orthorhombic MoCr2Si6 [C222], -0.5% biaxial strain parallel to (010); MACE-MPA-0+D3(BJ) (machine-learned potential); energy relative to the unstrained cell 1.083 meV/atom; mean in-plane stress, positive in tension -2.891 GPa
Mg2SnSiN4 [I-4], +1.6% uniaxial strain along [001]; PET-OMAD-S+D3(BJ) (machine-learned potential); energy relative to the unstrained cell 0.676 meV/atom; uniaxial stress, positive in tension 1.224 GPa
monoclinic TaNbO5 [P2/m], +1.12% [010]/[100] shear strain; PET-MAD-S 1.6 (machine-learned potential); energy relative to the unstrained cell -2.169 meV/atom; shear stress 0.578 GPa
chalcopyrite ZnSnP2 [I-42d], -1.5% uniaxial strain along [001]; SevenNet-0 (machine-learned potential); energy relative to the unstrained cell 0.856 meV/atom; uniaxial stress, positive in tension -0.775 GPa
monoclinic Co2Ni3Cu2 [Cm], uniaxial [001] strain of -0.8%; PET-OMat-S (machine-learned potential); energy relative to the unstrained cell 0.335 meV/atom; uniaxial stress, positive in tension -1.188 GPa
HfSSe [P3m1], -1% biaxial strain in the (0001) plane; MACE-MPA-0+D3(BJ) (machine-learned potential); energy relative to the unstrained cell 2.205 meV/atom; mean in-plane stress, positive in tension -1.585 GPa
SnGe2STe2 [Cm], +2% uniaxial strain along [010]; MACE-MPA-0 (machine-learned potential); energy relative to the unstrained cell 1.218 meV/atom; uniaxial stress, positive in tension 0.718 GPa
Ba2ZrTiO6 [P4/mmm], +2% uniaxial strain along [001]; PET-OMat-S (machine-learned potential); energy relative to the unstrained cell 3.955 meV/atom; uniaxial stress, positive in tension 4.344 GPa
orthorhombic Li2PdO2 [Immm], uniaxial [010] strain of -2.25%; r2SCAN+rVV10; energy relative to the unstrained cell 2.544 meV/atom; uniaxial stress, positive in tension -3.180 GPa
In3NP2 [Pm], -2.4% biaxial strain in the (001) plane; DFT (r2SCAN); energy relative to the unstrained cell 13.88 meV/atom; mean in-plane stress, positive in tension -4.274 GPa
Ga4PN3 [P-43m], +2% biaxial strain in the (111) plane; PET-OMAD-S (machine-learned potential); energy relative to the unstrained cell 9.953 meV/atom; mean in-plane stress, positive in tension 5.805 GPa
Al2PAs [R3m], +2.25% biaxial strain in the (11-20) plane; DFT-PBEsol; energy relative to the unstrained cell 10.68 meV/atom; mean in-plane stress, positive in tension 3.492 GPa
rhombohedral potassium lutetium sulfide (KLuS2) [R-3m], +3% biaxial strain parallel to (10-10); DFT-PBEsol; energy relative to the unstrained cell 12.82 meV/atom; mean in-plane stress, positive in tension 2.727 GPa
trigonal GaAlNP [P3m1], -3% biaxial strain parallel to (10-10); DFT (LDA); energy relative to the unstrained cell 20.66 meV/atom; mean in-plane stress, positive in tension -7.475 GPa
tetragonal Li2InSb [P4/mmm], biaxially strained by +2.4% in the (001) plane, cell otherwise fixed; SCAN (remark: doubtful: the k-mesh, or the interpolation on it, may be too coarse); energy relative to the unstrained cell 5.383 meV/atom; mean in-plane stress, positive in tension 1.667 GPa
trigonal ordered Ga0.5Al0.5As0.5Sb0.5 [P3m1], uniaxial [1-100] strain of -1%; DFT-PBE; energy relative to the unstrained cell 0.571 meV/atom; uniaxial stress, positive in tension -0.776 GPa